1. GaTeCl (Pnnm, No. 58), nanosheet, 2 monolayers: r2SCAN+D3(BJ)-ATM electron affinity 4.2 eV
2. Sc-Ti-Ru compound Sc2TiRu3 (P-3m1, No. 164): PET-OMat-S (machine-learned potential) bulk modulus B_0 160 GPa